Ni2 Y1 (space group Fd-3m, cubic) (calculated on the CmNi2 crystal lattice) was studied in TM, where its DOS near E<sub>F</sub> (about ±0.2 eV) equals 0.513 states/eV per atom and its maximum atom-resolved spin moment equals 0.000 Bohr magnetons.
B1 Ga1 N1 Sb1 (space group P3m1, trigonal) was studied in r²SCAN, where its ρ(300 K) equals 42 μΩ·cm.
Within HISS, Al1 V4 Zn5 (space group P1, triclinic) is found to have a calculated bandgap energy of 0.0 eV.
Within GGA-PBEsol, Al2 Cu3 Mo1 (space group P4/mmm, tetragonal) (remark: without LO-TO splitting) is found to have a highest phonon wavenumber at q = 0 (without LO–TO splitting) of 301 cm⁻¹.
Within MS2, Ge2Si (space group P-3m1) (+1.5% biaxial strain in the (0001) plane, other dimensions held) is found to have a ΔE vs. the undeformed cell of 6.117 meV atom⁻¹ and an avg. in-plane stress (+ = tension) of 3.022 GPa.
Within PET-OMAD-S (machine-learned potential), ordered Zr<sub>0.5</sub>Hf<sub>1.5</sub>AlC (space group P3m1, trigonal) (remark: without LO-TO splitting) is found to have a highest phonon wavenumber at q = 0 (without LO–TO splitting) of 596 cm⁻¹.
Within EAM (force field), Co1 Mg5 (space group P4/mmm, tetragonal) (remark: doubtful: it relaxed to a cell whose proportions differ from the given one's by over 8%) is found to have an elastic tensor component C<sub>44</sub> of 27.99 GPa, a Poisson's ratio (Voigt–Reuss–Hill average) of 0.315, a longitudinal acoustic velocity (polycrystalline average) of 5.297 km s⁻¹, a v<sub>t</sub> (polycrystal) of 2.754 km s⁻¹ and a θ<sub>D</sub> from elastic constants of 334.1 K.
Within r²SCAN, MnPt5Fe2 (space group I4/mmm) (remark: not the ground state) is found to have a volume per atom of 15 Å3/atom.
Within HISS+SOC, Pb3GeO8 (space group R-3) (remark: doubtful) is found to have a direction-averaged hole mass m<sub>h</sub> (harmonic mean) of 1.345 m_e.
Within DD-r2SCANH, ordered MgSn<sub>0.5</sub>Ge<sub>0.5</sub>O<sub>3</sub> (space group C2/m, monoclinic) is found to have a calculated minimum direct energy gap of 5.596 eV.
germanium(IV) sulfide (GeS<sub>2</sub>) (space group I-42d, tetragonal) (at a pressure of 6 GPa) was studied in r²SCAN (remark: doubtful: two programs disagree under PBEsol), where its lattice thermal conductivity at room temperature, averaged over x, y and z equals 7.285 W m⁻¹ K⁻¹, its lattice thermal conductivity κ<sub>L</sub> along c at room temperature equals 10.24 W m⁻¹ K⁻¹ and its isotropic average of the lattice thermal conductivity tensor at room temperature in the absence of isotopic disorder equals 7.605 W m⁻¹ K⁻¹.
Within PET-OMat-S (machine-learned potential), Ga5PAs3Sb (space group R3m) is found to have an E<sub>f</sub> of -0.3 eV/atom.
V2 W1 (space group I4/mmm, tetragonal) was studied in PET-OMat-S (machine-learned potential), where its Hill-averaged shear modulus G<sub>H</sub> equals 41.16 GPa, its Young's modulus E in the Hill approximation equals 115.8 GPa, its elastic tensor component C<sub>11</sub> equals 299.8 GPa, its elastic tensor component C<sub>12</sub> equals 156.6 GPa, its elastic tensor component C<sub>13</sub> equals 160.3 GPa and its elastic tensor component C<sub>33</sub> equals 302.9 GPa.
HfPtS2Se2 (space group P-3m1) was studied in HSE06+D3(BJ), where its E<sub>f</sub> equals -1.2 eV/atom.
C1 Cl2 N2 Sr2 (space group C2/m, monoclinic) was studied in N12, where its E<sub>f</sub> equals -1.5 eV/atom.
Hg1 Mg2 N2 (space group C2/m, monoclinic) was studied in r²SCAN, where its density equals 6.188 g cm⁻³, its average nearest-neighbor distance equals 2.053 Å, its unit-cell parameter a equals 11.87 Å, its b-axis length equals 3.860 Å, its c-axis lattice parameter equals 7.828 Å and its lattice angle β of the conventional cell equals 123.9 deg.
Within HSE06+D3, Br3 F1 H2 Sc2 (space group P3m1, trigonal) is found to have a lowest optical phonon frequency at Γ (imaginary shown as negative) of 14.77 cm⁻¹.
Ru3 V2 Zn1 (space group P4/mmm, tetragonal) was studied in r²SCAN, where its (ρλ)_c equals 184.1 10⁻¹⁶ Ω m².
ordered Cs<sub>0.25</sub>Rb<sub>0.75</sub>MgBi (space group I4mm, tetragonal) was studied in r²SCAN, where its E<sub>f</sub> equals -0.6 eV/atom.
Within GGA-PBEsol, Ba1 Fe2 O6 (space group P-31m, trigonal) (remark: not the ground state) is found to have a net magnetization of 0.7 μ_B/atom.
Within EAM (force field), Ni2 Ta1 W3 (space group Fmm2, orthorhombic) is found to have a compression modulus of 260 GPa.
Within r²SCAN, Mg2SnO4 (space group C2/m) is found to have a density of 4.352 g cm⁻³, an average nearest-neighbor distance of 1.974 Å, a unit-cell parameter a of 10.98 Å, a b-axis length of 3.289 Å, a c-axis lattice parameter of 5.140 Å and a lattice angle β of the conventional cell of 108.0 deg. Measurements on Mg2SnO4 (Fd-3m) find a density of 4.74 g/cm³.
Within MACE-MPA-0 (machine-learned potential), Zn2Ga2O5 (space group R3m) is found to have an elastic tensor component C<sub>44</sub> of 49.07 GPa, a Poisson's ratio (Voigt–Reuss–Hill average) of 0.364, a longitudinal acoustic velocity (polycrystalline average) of 6.194 km s⁻¹, a v<sub>t</sub> (polycrystal) of 2.867 km s⁻¹ and a θ<sub>D</sub> from elastic constants of 426.9 K.
Sn2TaSb3O12 (space group P1) was studied in MACE-MPA-0 (machine-learned potential), where its E<sub>f</sub> equals -1.8 eV/atom.
ordered Ga<sub>2</sub>Se<sub>0.5</sub>S<sub>0.5</sub>Te<sub>2</sub> (space group P1, triclinic) was studied in r²SCAN, where its volume per atom equals 30 Å3/atom.
Cu1 Pt2 Zn1 (space group I-4m2, tetragonal) was studied in HSE03, where its volume per atom equals 14 Å3/atom.
Within SevenNet-0 (machine-learned potential), Nb1 O2 S4 Sn1 Ta1 (space group Cm, monoclinic) is found to have a volume per atom of 21 Å3/atom.
Hg3 S1 Te2 (space group C2, monoclinic) was studied in HSE, where its calculated bandgap energy equals 1.6 eV.
TiRu2Sb (space group P4/mmm) was studied in WC (remark: doubtful: it includes the strain energy of another functional's geometry), where its E<sub>f</sub> equals -0.4 eV/atom.
Within HISS+SOC, Al2Ga2GeSb2Te (space group C2) is found to have a calculated bandgap energy of 1.4 eV.
Within DFT-LDA, C3 Sc2 Zr4 (space group C2/m, monoclinic) is found to have a volume per atom of 16 Å3/atom.
K2NaBi (space group P63/mmc) (-2% biaxial strain in the (0001) plane) was studied in r2SCAN-L, where its ΔE vs. the undeformed cell equals 4.088 meV atom⁻¹ and its avg. in-plane stress (+ = tension) equals -0.737 GPa.